{"formula": "zinc-blende gallium(III) arsenide", "sg": "F-43m", "case": "Mg_Ga-H_i pair, energetically preferred configuration in each charge state", "xc": "r2SCAN", "remark": "the pair may not be bound", "lowest eigenvalue of the elastic dipole tensor in charge state -2, with the Fermi level at the VBM (positive for lattice expansion) [eV]": 1.7, "middle of the three eigenvalues of the elastic dipole P, charge state q = -2, Fermi level pinned at the VBM, P > 0 for expansion [eV]": 5.9, "highest elastic dipole principal value for the defect with charge -2, Fermi level at the top of the valence band (expansion positive) [eV]": 6.1}
{"formula": "monoclinic HfO2", "sg": "P21/c", "case": "Al on Hf's site next to interstitial Cu, in its lowest form at each charge", "xc": "r2SCAN", "remark": "the supercell may bias an open shell's anisotropy; not checked against measurements", "lowest eigenvalue of the elastic dipole tensor in charge state +1, with the Fermi level at the VBM (positive for lattice expansion) [eV]": -6.8, "middle of the three eigenvalues of the elastic dipole P, charge state q = +1, Fermi level pinned at the VBM, P > 0 for expansion [eV]": 2.6, "highest elastic dipole principal value for the defect with charge +1, Fermi level at the top of the valence band (expansion positive) [eV]": 4.4}
{"formula": "diamond cubic Si", "sg": "Fd-3m", "case": "Sb on Si's site next to a vacancy of Si, in its lowest form at each charge", "xc": "DD-r²SCAN", "remark": "the spin is unsure", "lowest eigenvalue of the elastic dipole tensor in charge state -1, with the Fermi level at the VBM (positive for lattice expansion) [eV]": -22.3, "middle of the three eigenvalues of the elastic dipole P, charge state q = -1, Fermi level pinned at the VBM, P > 0 for expansion [eV]": 0.8, "highest elastic dipole principal value for the defect with charge -1, Fermi level at the top of the valence band (expansion positive) [eV]": 0.8}
{"formula": "hafnon (hafnium orthosilicate)", "case": "Br_i, in the lowest-lying minimum on its diffusion path", "xc": "HSE06", "remark": "a rival form or path lies close; not checked against measurements", "lowest eigenvalue of the elastic dipole tensor in charge state +1, with the Fermi level at the VBM (positive for lattice expansion) [eV]": 9.8, "middle of the three eigenvalues of the elastic dipole P, charge state q = +1, Fermi level pinned at the VBM, P > 0 for expansion [eV]": 25.6, "highest elastic dipole principal value for the defect with charge +1, Fermi level at the top of the valence band (expansion positive) [eV]": 27.9}
{"formula": "alpha-germanium", "case": "B_Ge-S_Ge pair, energetically preferred configuration in each charge state", "xc": "DD-r²SCAN", "lowest principal elastic dipole moment at charge 0 (positive sign: defect expands the lattice) [eV]": -11.8, "middle principal value of the elastic dipole tensor P_ij at q = 0 (positive = expands the crystal) [eV]": -11.4, "largest principal value of the elastic dipole tensor in charge state 0 (positive for lattice expansion) [eV]": -1.6}
{"formula": "4H-carborundum", "case": "F_C-Mg_Si pair, energetically preferred configuration in each charge state", "xc": "HSE06", "remark": "not checked against measurements", "lowest eigenvalue of the elastic dipole tensor in charge state -1, with the Fermi level at the VBM (positive for lattice expansion) [eV]": 0.3, "middle of the three eigenvalues of the elastic dipole P, charge state q = -1, Fermi level pinned at the VBM, P > 0 for expansion [eV]": 10.2, "highest elastic dipole principal value for the defect with charge -1, Fermi level at the top of the valence band (expansion positive) [eV]": 33.9}
{"formula": "beta-gallia", "case": "Be_Ga-Zr_Ga pair, energetically preferred configuration in each charge state", "xc": "DD-r²SCAN", "remark": "not checked against measurements", "lowest principal elastic dipole moment at charge 0 (positive sign: defect expands the lattice) [eV]": -2.1, "middle principal value of the elastic dipole tensor P_ij at q = 0 (positive = expands the crystal) [eV]": 0.1, "largest principal value of the elastic dipole tensor in charge state 0 (positive for lattice expansion) [eV]": 0.6}
{"formula": "monoclinic zirconium oxide", "case": "N_O-Ta_Zr pair, energetically preferred configuration in each charge state", "xc": "DD-r²SCAN", "remark": "the pair may not be bound; the supercell may bias an open shell's anisotropy; not checked against measurements", "lowest eigenvalue of the elastic dipole tensor in charge state +3, with the Fermi level at the VBM (positive for lattice expansion) [eV]": -6.9, "middle of the three eigenvalues of the elastic dipole P, charge state q = +3, Fermi level pinned at the VBM, P > 0 for expansion [eV]": -1.7, "highest elastic dipole principal value for the defect with charge +3, Fermi level at the top of the valence band (expansion positive) [eV]": 7.6}
{"formula": "wurtzite AlN", "sg": "P63mc", "case": "S on N's site next to interstitial N, in its lowest form at each charge", "xc": "r2SCAN", "remark": "not checked against measurements", "lowest principal elastic dipole moment at charge 0 (positive sign: defect expands the lattice) [eV]": 21.4, "middle principal value of the elastic dipole tensor P_ij at q = 0 (positive = expands the crystal) [eV]": 21.9, "largest principal value of the elastic dipole tensor in charge state 0 (positive for lattice expansion) [eV]": 31.9}
{"formula": "rutile SnO2", "sg": "P42/mnm", "case": "Ni on Sn's site, in its lowest form at each charge", "xc": "DD-r²SCAN", "remark": "the supercell may bias an open shell's anisotropy; not checked against measurements", "lowest eigenvalue of the elastic dipole tensor in charge state -2, with the Fermi level at the VBM (positive for lattice expansion) [eV]": -0.1, "middle of the three eigenvalues of the elastic dipole P, charge state q = -2, Fermi level pinned at the VBM, P > 0 for expansion [eV]": 0.2, "highest elastic dipole principal value for the defect with charge -2, Fermi level at the top of the valence band (expansion positive) [eV]": 4.0}
{"formula": "cubic Y2O3", "sg": "Ia-3", "case": "Sc on Y's site next to a vacancy of Y, in the lowest form on its migration path", "xc": "HSE06", "remark": "a rival form or path lies close; not checked against measurements", "lowest eigenvalue of the elastic dipole tensor in charge state -3, with the Fermi level at the VBM (positive for lattice expansion) [eV]": 1.6, "middle of the three eigenvalues of the elastic dipole P, charge state q = -3, Fermi level pinned at the VBM, P > 0 for expansion [eV]": 3.5, "highest elastic dipole principal value for the defect with charge -3, Fermi level at the top of the valence band (expansion positive) [eV]": 12.8}
{"formula": "B1 magnesia", "case": "Li_Mg-Ti_Mg pair, energetically preferred configuration in each charge state", "xc": "r2SCAN", "remark": "the supercell may bias an open shell's anisotropy; not checked against measurements", "lowest eigenvalue of the elastic dipole tensor in charge state -1, with the Fermi level at the VBM (positive for lattice expansion) [eV]": 2.9, "middle of the three eigenvalues of the elastic dipole P, charge state q = -1, Fermi level pinned at the VBM, P > 0 for expansion [eV]": 3.3, "highest elastic dipole principal value for the defect with charge -1, Fermi level at the top of the valence band (expansion positive) [eV]": 5.4}
{"formula": "alpha-quartz germanium oxide", "case": "La_i, in the lowest-lying minimum on its diffusion path", "xc": "r2SCAN", "remark": "a rival form or path lies close; depends on the cell's size; not checked against measurements", "lowest eigenvalue of the elastic dipole tensor in charge state +3, with the Fermi level at the VBM (positive for lattice expansion) [eV]": -0.3, "middle of the three eigenvalues of the elastic dipole P, charge state q = +3, Fermi level pinned at the VBM, P > 0 for expansion [eV]": 6.1, "highest elastic dipole principal value for the defect with charge +3, Fermi level at the top of the valence band (expansion positive) [eV]": 12.6}
{"formula": "cubic indium sesquioxide", "case": "Hf_In-N_O pair, energetically preferred configuration in each charge state", "xc": "HSE06", "remark": "the pair may not be bound; the supercell may bias an open shell's anisotropy; not checked against measurements", "lowest eigenvalue of the elastic dipole tensor in charge state +1, with the Fermi level at the VBM (positive for lattice expansion) [eV]": 0.4, "middle of the three eigenvalues of the elastic dipole P, charge state q = +1, Fermi level pinned at the VBM, P > 0 for expansion [eV]": 1.3, "highest elastic dipole principal value for the defect with charge +1, Fermi level at the top of the valence band (expansion positive) [eV]": 3.3}
{"formula": "α-aluminium oxide", "case": "Ta_i, energetically preferred configuration in each charge state", "xc": "HSE06", "remark": "not checked against measurements", "lowest eigenvalue of the elastic dipole tensor in charge state +3, with the Fermi level at the VBM (positive for lattice expansion) [eV]": 30.2, "middle of the three eigenvalues of the elastic dipole P, charge state q = +3, Fermi level pinned at the VBM, P > 0 for expansion [eV]": 30.2, "highest elastic dipole principal value for the defect with charge +3, Fermi level at the top of the valence band (expansion positive) [eV]": 62.7}
{"formula": "zinc-blende indium(III) phosphide", "case": "P_In-P_In pair, energetically preferred configuration in each charge state", "xc": "HSE06", "lowest eigenvalue of the elastic dipole tensor in charge state +2, with the Fermi level at the VBM (positive for lattice expansion) [eV]": -18.8, "middle of the three eigenvalues of the elastic dipole P, charge state q = +2, Fermi level pinned at the VBM, P > 0 for expansion [eV]": -17.9, "highest elastic dipole principal value for the defect with charge +2, Fermi level at the top of the valence band (expansion positive) [eV]": 0.8}